We ran LDA on r2SCAN+rVV10 geometries on substitutional strontium at the Hf site in the 180° polarization domain wall lying on (010) in Pca2_1 HfO2 (Pbca-like wall, tetragonal mode reversed, polar layers in registry, charge state -2, defect at (0, 0, 0) in the nonpolar parent cell, one defect per 53 Å² of wall) (remark: not checked against measurements; uncorrected for its images' field, which can attract the wall) and found that its energy of attraction between the defect and the domain wall (negative if they repel) is 0.094 eV and its absolute value of the defect energy difference between the two domains is 0.000 eV.
We ran r2SCAN on an extra Ca atom in hydrogenated amorphous silicon carbide (SiC:H) with 42% H (charge 0, mean over cells' lowest sites) (remark: the glass is a bond-switching model) and found that its net magnetic moment (spin) is 0 μ_B.